First-principles data

At the r2SCAN level, the (101) facet of Hf5PtZn4 (space group P4/mmm) (d_slab = 6.5 Å) shows a mean distance to the closest neighbouring atom of 2.749 angstrom, a z_max − z_min of the slab's atomic positions of 6.362 angstrom and a shortest interatomic contact of 2.627 angstrom.
According to PBEsol, the (100) facet of RhNi (space group I41/amd) (d_slab = 3.6 Å) has a mean distance to the closest neighbouring atom of 2.440 angstrom, a z_max − z_min of the slab's atomic positions of 1.715 angstrom and a shortest interatomic contact of 2.430 angstrom.